First-principles data

Formula	Space group	System	Functional	Remark	Result
α-Al2O3	R-3c	C on O's site next to Ga on Al's site, charge +2, C1 symmetry	HSE06 at r2SCAN's lattice	-	mean distance from C to 2 O neighbours (for the defect's C) 1.511 Å
monoclinic HfO2	P21/c	C on O's site next to Mg on Hf's site, charge +1, at a 3-fold site of O, C1 symmetry	PBEsol at r2SCAN's lattice	-	mean distance from C to 2 O neighbours (for the defect's C) 1.422 Å
monoclinic ZrO2	P21/c	C on O's site, charge +3, at a 3-fold site of O, C1 symmetry	RPBE at r2SCAN's lattice	-	mean distance from C to 2 O neighbours (for the defect's C) 1.396 Å
α-quartz SiO2	P3221	C-C pair (C_Si–C_O), charge state +1, C1 symmetry	HSE06 at r2SCAN's lattice	-	mean distance from C to 2 O neighbours (for the defect's C with the shorter distance to its nearest O) 1.273 Å; bond length C-O (the 3rd shortest at the defect) 1.336 Å
bixbyite In2O3	-	C-Al pair (C_O–Al_In), charge state +4, C1 symmetry	DFT-r2SCAN	further local modes may be missing	mean distance from C to 2 O neighbours (for the defect's C) 1.280 Å; mean distance from Al to 3 O neighbours (for the defect's Al) 1.767 Å; net spin moment 0 μB
ordered Hf0.5Zr0.5O2	Pc	Si-C pair (Si_Hf–C_O), polar orthorhombic phase, alternating Hf and Zr (001) planes, +4 charge state, 4-fold coordinated O site, C1 symmetry	DFT-r2SCAN	-	mean distance from C to 2 O neighbours (for the defect's C) 1.280 Å; mean distance from Si to 2 O neighbours (for the defect's Si) 1.666 Å; net spin moment 0 μB